Calculated properties

Cd8SSe2Te5 (space group Pmm2), neutral Cd vacancy (next to 2 Se and 2 Te), 32-atom cell / Hartree-Fock (remark: doubtful: the moment doesn't fit the electron count, so bands are partly filled on this k-mesh) / theoretical maximum gap around the Fermi energy 2.065 eV / theoretical E_LUMO − E_HOMO 0.000 eV
InRuO4 (space group P2/c), (001) face, 10.4 Å slab / r2SCAN meta-GGA (remark: not the ground state) / ionisation energy 5.90 eV
SnPt2Sr5 (space group I4/mcm) / r2SCAN+SOC / density of states N(E) averaged over approximately EF ± 0.4 eV 0.547 states/eV per atom
Sc5CN4 (space group I4/m) / r2SCAN meta-GGA / density of states N(E) averaged over approximately EF ± 0.4 eV 0.283 states/eV per atom